Simulation summary

| crystal | system | method | remark | ΔE_B(Zn 1s, initial state) with respect to the pristine-film Zn average [eV] | initial-state contribution to the Zn 1s binding energy shift, referenced to the same atom with no defect present [eV] |
|---|---|---|---|---|---|
| a-InGaZnO4 | Zn atom (bonded to 5 O; 2.49 Å from the defect) at interstitial H (charge -1; as a hydroxyl; nearest metals Zn at 2.4 Å, Zn at 2.5 Å, Zn at 2.6 Å, In at 2.6 Å and Ga at 2.8 Å) | r²SCAN | not checked against measurements; a learned potential made the glass; it may ionize in a larger cell; metals trap two of the electrons, and in HSE06 such forms are almost never as stable as charge +1; without the cell's charged background, about 0.2 eV higher per unit of positive charge; with the core hole its sign may differ | -0.31 | 0.11 |
| amorphous indium gallium zinc oxide with an atomic ratio of In:Ga:Zn = 1:3:6 | Zn atom (bonded to 4 O; 3.49 Å from the defect) at an O vacancy holding two H (charge 0; as two H on metals; the missing O was bonded to 1 In, 1 Ga and 2 Zn; nearest metals Ga at 1.8 Å, Zn at 1.8 Å, Zn at 2.5 Å, In at 2.9 Å and Zn at 3.5 Å) | r²SCAN | not checked against measurements; a learned potential made the glass; includes a lasting rearrangement of the glass; with the core hole its sign may differ | 0.01 | 0.09 |
| amorphous In-Zn oxide (In:Zn = 1:5) | Zn atom (bonded to 4 O; 2.28 Å from the defect) at interstitial H (charge -1; as a hydroxyl; nearest metals Zn at 2.3 Å, Zn at 2.4 Å, Zn at 2.4 Å, Zn at 2.5 Å and In at 2.8 Å) | r²SCAN | not checked against measurements; a learned potential made the glass; it may ionize in a larger cell; metals trap two of the electrons, and in HSE06 such forms are almost never as stable as charge +1; without the cell's charged background, about 0.2 eV higher per unit of positive charge; with the core hole its sign may differ | 0.09 | 0.07 |
| amorphous indium gallium zinc oxide with an atomic ratio of In:Ga:Zn = 5:1:6 | Zn atom (bonded to 4 O; 3.21 Å from the defect) at interstitial H (charge +1; as a hydroxyl; nearest metals Zn at 2.2 Å, Zn at 2.3 Å, Zn at 2.4 Å, In at 2.8 Å and In at 2.9 Å) | r²SCAN | not checked against measurements; a learned potential made the glass; without the cell's charged background, about 0.2 eV higher per unit of positive charge; with the core hole its sign may differ | 0.31 | 0.16 |
| amorphous indium gallium zinc oxide with an atomic ratio of In:Ga:Zn = 1:1:2 | Zn atom (bonded to 5 O; 2.82 Å from the defect) at interstitial H (charge -1; as a hydroxyl; nearest metals Zn at 2.3 Å, In at 2.5 Å, In at 2.8 Å, Zn at 2.8 Å and Ga at 3.1 Å) | r²SCAN | not checked against measurements; a learned potential made the glass; it may ionize in a larger cell; metals trap two of the electrons, and in HSE06 such forms are almost never as stable as charge +1; includes a lasting rearrangement of the glass; without the cell's charged background, about 0.2 eV higher per unit of positive charge; with the core hole its sign may differ | -0.19 | 0.39 |
| amorphous Ga-Zn oxide (Ga:Zn = 1:1) | Zn atom (bonded to 4 O; 3.76 Å from the defect) at an O vacancy (charge 0; the missing O was bonded to 2 Ga and 2 Zn; nearest metals Ga at 1.4 Å, Ga at 1.6 Å, Zn at 2.3 Å, Zn at 2.8 Å and Zn at 2.9 Å) | r²SCAN | not checked against measurements; a learned potential made the glass; with the core hole its sign may differ | -0.18 | 0.15 |
| amorphous indium gallium zinc oxide with an atomic ratio of In:Ga:Zn = 1:1:4 | Zn atom (bonded to 4 O and 1 H; to 5 O without the defect; 1.78 Å from the defect) at interstitial H (charge -1; as H on metal; nearest metals Zn at 1.6 Å, Zn at 1.8 Å, In at 2.9 Å, Zn at 3.0 Å and In at 3.3 Å) | r²SCAN | not checked against measurements; a learned potential made the glass; usually not the lowest form at this charge; without the cell's charged background, about 0.2 eV higher per unit of positive charge; with the core hole its sign may differ | 0.24 | -0.03 |
| a-InZnO (In:Zn = 1:3) | Zn atom (bonded to 4 O; 3.79 Å from the defect) at an O vacancy holding one H (charge -1; as H on metal; the missing O was bonded to 1 In and 3 Zn; nearest metals Zn at 2.0 Å, Zn at 2.1 Å, Zn at 2.4 Å, In at 2.5 Å and Zn at 3.1 Å) | r²SCAN | not checked against measurements; a learned potential made the glass; it may ionize in a larger cell; metals trap two of the electrons, and in HSE06 such forms are almost never as stable as charge +1; includes a lasting rearrangement of the glass; without the cell's charged background, about 0.2 eV higher per unit of positive charge; with the core hole its sign may differ | -0.03 | 0.12 |